Relaxed structures from a DFT study of Te on P's site at the P core of the 90° Shockley partial in InP (F-43m)

They can include metastable forms and reference structures, such as a clean host or a free molecule. Learned potentials proposed many of the starting structures, and made any amorphous part.

The defect in the dipole's cell (In288P287Te, charge -2, net moment 1 μB), relaxed in r2SCAN:
576
Lattice="20.4103 -20.5032 0.021 22.9027 20.5032 -0.0398 0 0 16.707" pbc="T T T"
P 11.411 -10.678 0.011
P 25.875 -10.649 0.005
In 21.092 -9.829 0.007
In 28.28 -9.81 0.004
P 21.143 -7.269 0.013
P 28.314 -7.259 0.02
In 30.728 -6.451 0.048
In 8.956 -6.368 0.009
In 23.552 -6.401 0.017
P 16.486 -3.854 0
P 8.859 -3.812 0.012
P 23.692 -3.843 0.024
In 18.933 -2.998 0.012
In 26.102 -2.969 0.038
P 19.351 -0.463 0.009
P 26.435 -0.42 0.032
In 8.188 0.41 0.033
In 21.754 0.435 0.008
P 22.062 2.983 0.011
P 29.312 3.008 0.035
P 14.995 3.103 -0.009
In 17.372 3.894 0.008
In 24.48 3.862 0.023
P 31.864 6.335 0.015
P 17.441 6.434 0.007
P 24.596 6.419 0.005
In 34.286 7.236 -0.024
In 19.831 7.279 0
In 27.016 7.272 0.009
P 12.649 9.801 -0.014
P 19.847 9.828 -0.008
P 27.053 9.833 -0.01
In 15.051 10.621 0.009
In 22.241 10.693 -0.014
In 29.476 10.68 -0.007
P 15.029 13.162 0.032
P 29.447 13.244 -0.026
In 24.595 14.107 -0.032
P 30.815 -3.897 0.075
P 3.557 -0.439 0.064
In 28.819 0.496 0.121
In 31.83 3.738 0.078
In 33.229 -3.106 0.197
In 14.531 0.592 0.209
P 33.952 -0.637 0.791
In 12.045 0.599 1.473
P 36.016 -0.65 1.683
P 12.757 -3.725 1.931
In 12.678 -6.305 2.027
In 36.556 -3.154 2.043
In 40.929 0.45 2.043
P 11.415 3.042 2.021
In 35.535 3.723 2.042
In 6.749 3.9 2.033
In 9.062 7.287 2.037
P 20.874 16.632 2.041
In 23.254 17.507 2.039
P 17.63 -17.509 2.071
In 20.036 -16.65 2.085
P 19.915 -14.094 2.088
P 27.08 -14.056 2.071
In 15.025 -13.276 2.085
In 22.32 -13.24 2.092
P 15.037 -10.693 2.088
P 22.292 -10.683 2.094
P 29.45 -10.676 2.088
In 31.864 -9.901 2.1
In 10.215 -9.766 2.104
In 17.465 -9.833 2.094
In 24.691 -9.814 2.099
P 31.861 -7.37 2.119
P 17.521 -7.266 2.105
P 24.733 -7.26 2.103
P 10.235 -7.178 2.095
In 19.948 -6.413 2.105
In 27.136 -6.406 2.107
P 20.096 -3.853 2.117
P 27.248 -3.851 2.116
P 5.238 -3.814 2.097
In 22.522 -2.976 2.115
In 29.65 -3.006 2.142
In 7.656 -2.911 2.137
In 15.282 -2.938 2.067
P 30.009 -0.462 2.116
P 15.894 -0.45 2.125
P 22.872 -0.429 2.124
In 4.797 0.434 2.128
In 18.265 0.414 2.122
In 25.29 0.461 2.131
P 4.387 2.979 2.066
P 18.5 2.97 2.094
P 25.679 3.003 2.112
In 20.891 3.847 2.104
In 13.779 3.941 2.055
In 28.133 3.862 2.145
P 35.501 6.323 2.05
P 21.003 6.403 2.09
P 28.225 6.424 2.105
P 13.836 6.475 2.086
In 30.673 7.233 2.112
In 16.245 7.256 2.093
In 23.403 7.279 2.094
P 16.252 9.798 2.096
P 23.44 9.837 2.078
P 30.706 9.819 2.081
In 18.643 10.652 2.084
In 25.848 10.703 2.077
P 18.606 13.199 2.071
P 25.821 13.262 2.06
In 20.989 14.081 2.061
In 28.236 14.129 2.064
P 22.909 20.055 2.05
In 34.257 -6.576 2.172
P 33.027 2.889 2.196
P 34.223 -4.055 2.297
P 7.251 -0.372 2.254
In 32.41 0.397 2.54
P 12.312 -0.421 3.86
In 37.124 0.418 3.895
P 39.616 -0.434 4.03
In 11.648 -2.888 4.091
P 14.914 2.967 4.129
P 36.851 2.963 4.103
P 7.867 3.109 4.146
In 39.287 3.829 4.111
In 10.258 3.943 4.12
P 10.253 6.484 4.128
In 34.3 7.234 4.144
P 22.191 13.228 4.15
P 29.516 13.32 4.147
In 24.589 14.094 4.148
P 24.464 16.647 4.133
In 19.665 17.528 4.104
P 21.232 -17.517 4.175
In 23.628 -16.657 4.183
P 16.275 -14.11 4.169
P 23.509 -14.102 4.182
In 18.695 -13.254 4.175
In 25.902 -13.243 4.179
P 11.42 -10.679 4.183
P 18.681 -10.691 4.178
P 25.862 -10.691 4.185
In 28.259 -9.855 4.182
In 13.835 -9.776 4.167
In 21.095 -9.834 4.183
P 21.149 -7.275 4.187
P 28.264 -7.315 4.194
P 13.864 -7.19 4.151
In 30.672 -6.544 4.2
In 16.314 -6.375 4.189
In 23.556 -6.4 4.191
In 9.036 -6.235 4.186
P 30.682 -4.028 4.206
P 37.736 -3.912 4.156
P 16.429 -3.811 4.202
P 23.699 -3.845 4.196
P 9.074 -3.629 4.196
In 3.959 -2.989 4.178
In 18.895 -2.978 4.2
In 26.107 -2.968 4.207
P 3.569 -0.446 4.178
P 26.457 -0.426 4.206
In 1.169 0.437 4.158
In 14.708 0.394 4.203
In 21.732 0.436 4.233
In 28.891 0.395 4.233
P 22.067 2.985 4.193
P 29.344 2.952 4.221
In 17.306 3.817 4.173
In 24.483 3.866 4.198
P 31.873 6.346 4.217
P 17.409 6.374 4.178
P 24.605 6.428 4.181
In 19.804 7.239 4.178
In 12.653 7.285 4.178
In 27.021 7.302 4.184
P 12.648 9.82 4.183
P 19.837 9.792 4.167
P 27.077 9.868 4.165
In 15.063 10.599 4.197
In 22.229 10.673 4.167
In 29.503 10.739 4.158
P 15.051 13.13 4.225
In 17.412 14.04 4.158
In 33.021 -3.108 4.345
P 19.316 -0.443 4.265
In 31.844 3.754 4.292
In 8.365 0.593 4.385
P 32.396 -0.676 4.875
In 10.845 0.591 5.66
P 36.245 -0.495 6.047
In 40.836 0.424 6.146
P 17.6 -17.523 6.247
In 36.538 -3.046 6.226
P 30.251 -0.539 6.156
P 11.425 3.041 6.184
In 35.626 3.831 6.234
In 13.816 3.855 6.234
P 13.833 6.41 6.249
P 35.553 6.4 6.228
In 9.064 7.284 6.23
P 18.615 13.186 6.233
P 25.812 13.248 6.237
In 20.988 14.095 6.231
In 28.226 14.105 6.232
P 20.862 16.651 6.198
In 23.244 17.523 6.213
P 22.874 20.072 6.187
In 20.015 -16.668 6.262
P 19.903 -14.107 6.267
P 27.08 -14.06 6.282
In 22.31 -13.251 6.271
In 15.069 -13.234 6.259
P 15.055 -10.664 6.252
P 22.285 -10.691 6.274
P 29.454 -10.674 6.272
In 31.86 -9.867 6.293
In 10.216 -9.762 6.267
In 17.482 -9.823 6.266
In 24.683 -9.819 6.269
P 17.536 -7.263 6.263
P 24.725 -7.265 6.281
P 31.856 -7.332 6.3
P 10.235 -7.176 6.272
In 34.258 -6.541 6.32
In 19.961 -6.412 6.275
In 27.128 -6.414 6.283
In 12.676 -6.306 6.264
P 20.109 -3.857 6.275
P 27.232 -3.865 6.296
P 5.218 -3.845 6.258
P 12.744 -3.721 6.273
In 22.534 -2.981 6.287
In 29.621 -3.004 6.264
In 7.624 -2.92 6.264
In 15.248 -2.921 6.314
P 7.004 -0.432 6.319
P 22.922 -0.441 6.294
In 4.638 0.429 6.303
In 18.094 0.425 6.34
In 25.332 0.454 6.304
P 4.378 2.986 6.261
P 18.472 2.968 6.272
P 25.677 3.003 6.283
In 20.878 3.836 6.276
In 6.75 3.893 6.264
In 28.123 3.86 6.278
P 20.995 6.396 6.27
P 28.221 6.426 6.267
In 16.234 7.226 6.269
In 23.398 7.268 6.268
In 30.653 7.277 6.272
P 16.257 9.768 6.277
P 23.436 9.827 6.256
P 30.699 9.85 6.251
In 18.645 10.639 6.253
In 25.844 10.692 6.252
P 34.228 -4.012 6.369
P 15.637 -0.382 6.434
P 33.213 2.916 6.363
In 33.909 0.415 6.558
P 10.578 -0.437 8.034
In 37.424 0.435 8.087
In 28.999 0.414 8.23
In 13.845 -9.811 8.349
P 13.899 -7.238 8.329
P 37.745 -3.95 8.284
In 11.276 -2.906 8.264
P 39.792 -0.451 8.29
P 7.929 2.985 8.328
P 29.348 2.976 8.345
P 36.875 2.952 8.308
P 14.994 3.102 8.347
In 39.293 3.84 8.317
In 10.287 3.9 8.284
P 10.251 6.447 8.312
P 31.868 6.372 8.345
In 12.652 7.255 8.335
In 34.293 7.256 8.311
P 12.648 9.796 8.349
P 27.053 9.835 8.344
In 22.24 10.696 8.34
In 29.476 10.682 8.35
P 22.194 13.249 8.324
P 29.448 13.246 8.331
In 17.417 14.012 8.316
In 24.594 14.109 8.324
P 24.474 16.662 8.303
In 19.674 17.497 8.298
P 21.207 -17.524 8.359
In 23.602 -16.659 8.365
P 16.28 -14.099 8.353
P 23.505 -14.099 8.363
In 18.698 -13.248 8.36
In 25.888 -13.197 8.354
P 11.415 -10.662 8.359
P 18.679 -10.684 8.361
P 25.874 -10.649 8.36
In 21.094 -9.829 8.364
In 28.278 -9.809 8.356
P 21.145 -7.269 8.37
P 28.31 -7.259 8.37
In 8.956 -6.367 8.365
In 16.34 -6.406 8.358
In 23.556 -6.4 8.372
In 30.713 -6.423 8.379
P 16.488 -3.851 8.358
P 30.775 -3.87 8.372
P 8.86 -3.812 8.368
P 23.699 -3.844 8.381
In 3.977 -2.975 8.352
In 18.935 -2.996 8.371
In 26.107 -2.956 8.378
P 19.352 -0.461 8.367
P 3.545 -0.439 8.418
P 26.518 -0.425 8.368
In 1.113 0.424 8.357
In 8.19 0.409 8.392
In 21.758 0.434 8.37
P 22.064 2.983 8.366
In 31.824 3.789 8.374
In 17.37 3.894 8.364
In 24.484 3.858 8.37
P 17.44 6.435 8.364
P 24.597 6.417 8.359
In 19.83 7.28 8.357
In 27.016 7.275 8.358
P 19.846 9.828 8.351
In 15.056 10.597 8.362
P 15.04 13.132 8.378
In 33.191 -3.136 8.507
In 14.53 0.592 8.565
P 33.916 -0.667 8.932
P 35.952 -0.696 9.835
In 12.045 0.598 9.829
P 12.756 -3.725 10.287
P 17.601 -17.557 10.434
P 19.901 -14.112 10.448
P 27.08 -14.053 10.427
In 15.026 -13.286 10.448
P 15.039 -10.701 10.444
P 29.448 -10.668 10.442
In 12.677 -6.305 10.383
In 36.556 -3.173 10.378
In 15.281 -2.937 10.422
P 30.027 -0.446 10.403
In 25.336 0.449 10.447
P 4.388 2.979 10.425
P 11.416 3.042 10.376
P 18.501 2.972 10.45
In 28.148 3.848 10.441
In 35.504 3.757 10.377
In 6.749 3.903 10.389
In 13.78 3.941 10.411
P 35.493 6.346 10.389
P 21.004 6.406 10.446
P 28.233 6.414 10.443
P 13.838 6.474 10.443
In 9.061 7.293 10.393
In 23.404 7.281 10.445
P 23.44 9.839 10.431
P 30.708 9.814 10.436
In 18.639 10.661 10.439
In 25.849 10.702 10.431
P 18.597 13.208 10.426
P 25.819 13.262 10.416
In 20.979 14.09 10.414
In 28.234 14.128 10.421
P 20.859 16.634 10.393
In 23.238 17.511 10.39
P 22.858 20.05 10.391
In 20 -16.673 10.452
In 22.306 -13.249 10.451
P 22.29 -10.689 10.45
In 31.857 -9.882 10.453
In 10.215 -9.768 10.458
In 17.464 -9.839 10.453
In 24.69 -9.814 10.455
P 17.523 -7.27 10.461
P 24.741 -7.258 10.457
P 31.851 -7.347 10.456
P 10.235 -7.18 10.45
In 34.262 -6.603 10.507
In 19.95 -6.415 10.46
In 27.145 -6.398 10.459
P 20.103 -3.854 10.473
P 5.234 -3.815 10.453
P 27.271 -3.843 10.46
In 22.53 -2.975 10.468
In 29.678 -2.995 10.475
In 7.653 -2.912 10.493
P 15.893 -0.449 10.481
P 22.901 -0.43 10.474
In 4.789 0.432 10.483
In 18.264 0.416 10.478
In 40.826 0.375 10.487
P 32.999 2.935 10.481
P 25.692 2.998 10.455
In 20.893 3.849 10.456
In 30.68 7.225 10.463
In 16.245 7.257 10.452
P 16.251 9.798 10.46
P 34.233 -4.091 10.583
P 7.245 -0.373 10.609
In 32.399 0.44 10.673
P 12.312 -0.423 12.215
In 36.069 0.349 12.21
In 11.646 -2.889 12.445
P 39.448 -0.448 12.424
P 36.691 2.869 12.448
P 21.225 -17.529 12.528
In 23.618 -16.658 12.536
P 16.229 -14.206 12.523
P 23.512 -14.1 12.535
In 18.648 -13.304 12.53
In 25.905 -13.229 12.532
P 11.418 -10.685 12.538
P 18.665 -10.729 12.532
P 25.88 -10.672 12.538
In 21.079 -9.852 12.537
In 13.833 -9.782 12.521
In 28.278 -9.816 12.535
P 21.148 -7.288 12.54
P 28.31 -7.265 12.547
P 13.863 -7.195 12.505
In 30.723 -6.453 12.544
In 16.313 -6.378 12.542
In 23.556 -6.404 12.542
In 9.034 -6.239 12.541
P 37.747 -3.886 12.506
P 23.714 -3.846 12.549
In 3.948 -2.989 12.53
In 26.129 -2.974 12.546
P 3.552 -0.447 12.526
In 1.139 0.417 12.501
In 28.877 0.485 12.454
P 14.916 2.967 12.483
P 22.073 2.985 12.542
P 7.871 3.111 12.499
In 39.19 3.689 12.465
In 17.307 3.82 12.529
In 10.26 3.947 12.474
In 24.491 3.867 12.536
P 17.41 6.377 12.536
P 24.61 6.428 12.531
P 10.255 6.489 12.481
In 19.803 7.244 12.532
In 34.298 7.226 12.501
In 12.653 7.296 12.53
In 27.03 7.29 12.528
P 12.647 9.833 12.532
P 19.834 9.798 12.521
P 27.08 9.858 12.516
In 22.227 10.677 12.519
In 29.506 10.728 12.515
P 22.184 13.23 12.501
P 29.515 13.312 12.502
In 17.403 14.072 12.509
In 24.582 14.095 12.5
P 24.454 16.646 12.483
In 19.687 17.606 12.461
P 30.809 -3.906 12.552
P 16.429 -3.813 12.555
P 9.072 -3.633 12.55
In 18.896 -2.978 12.551
In 33.192 -3.002 12.633
P 19.323 -0.443 12.615
P 26.484 -0.424 12.556
In 14.707 0.395 12.557
In 21.741 0.436 12.573
P 29.338 3 12.562
In 31.863 3.724 12.639
P 31.877 6.324 12.571
In 15.061 10.617 12.556
P 15.043 13.149 12.584
P 33.546 -0.482 12.69
In 8.364 0.594 12.737
In 10.844 0.593 14.012
In 40.801 0.359 14.417
P 11.427 3.042 14.536
P 22.87 20.067 14.549
P 17.574 -17.568 14.595
In 19.981 -16.688 14.603
P 19.891 -14.123 14.617
P 27.084 -14.055 14.633
In 15.055 -13.26 14.602
In 22.298 -13.259 14.62
P 15.049 -10.684 14.601
P 22.281 -10.697 14.626
P 29.459 -10.661 14.623
In 10.216 -9.773 14.624
In 17.474 -9.835 14.615
In 24.681 -9.823 14.621
In 31.863 -9.846 14.639
P 17.533 -7.272 14.614
P 24.726 -7.268 14.634
P 31.862 -7.306 14.649
P 10.233 -7.184 14.626
In 19.958 -6.417 14.624
In 27.13 -6.426 14.637
In 12.674 -6.31 14.616
P 20.11 -3.861 14.624
P 5.215 -3.846 14.607
P 12.743 -3.724 14.626
In 22.536 -2.983 14.632
In 36.577 -3.026 14.604
In 7.621 -2.92 14.615
P 36.378 -0.486 14.575
P 22.924 -0.441 14.64
In 4.633 0.427 14.646
In 25.326 0.47 14.635
P 4.38 2.986 14.609
P 18.476 2.967 14.624
P 25.67 3.011 14.635
In 20.881 3.837 14.624
In 35.575 3.812 14.589
In 6.751 3.897 14.613
In 13.817 3.859 14.586
In 28.111 3.864 14.643
P 13.833 6.414 14.599
P 20.998 6.396 14.62
P 28.224 6.425 14.624
P 35.534 6.383 14.595
In 16.232 7.236 14.624
In 9.067 7.295 14.58
In 23.4 7.268 14.618
In 30.666 7.251 14.636
P 16.252 9.78 14.635
P 23.436 9.826 14.606
P 30.702 9.83 14.608
In 18.641 10.649 14.605
In 25.846 10.687 14.603
P 18.605 13.194 14.583
P 25.81 13.244 14.587
In 20.981 14.097 14.585
In 28.224 14.104 14.583
P 20.855 16.644 14.55
In 23.235 17.522 14.568
In 34.256 -6.491 14.677
P 34.24 -3.952 14.736
P 27.23 -3.87 14.654
In 29.654 -3.158 14.664
In 15.247 -2.922 14.665
P 7 -0.433 14.668
Te 30.381 -0.429 14.689
In 18.096 0.424 14.688
P 15.638 -0.383 14.786
P 33.171 2.868 14.755
In 33.954 0.383 15.065
P 10.577 -0.437 16.385
In 11.275 -2.906 16.615
In 37.493 0.447 16.586
In 10.287 3.902 16.635
P 21.209 -17.525 16.696
In 23.603 -16.659 16.709
P 16.279 -14.094 16.702
P 23.507 -14.098 16.709
In 18.698 -13.246 16.707
In 25.889 -13.197 16.705
P 18.678 -10.683 16.711
In 13.84 -9.819 16.697
P 13.897 -7.244 16.679
In 16.337 -6.409 16.707
P 37.75 -3.953 16.668
In 3.978 -2.976 16.704
P 39.853 -0.454 16.654
In 1.129 0.425 16.694
P 7.929 2.986 16.678
P 36.875 2.955 16.669
In 39.293 3.847 16.652
P 10.252 6.45 16.661
In 12.654 7.26 16.683
P 22.195 13.246 16.675
In 17.417 14.013 16.676
P 24.476 16.659 16.654
In 19.682 17.492 16.657
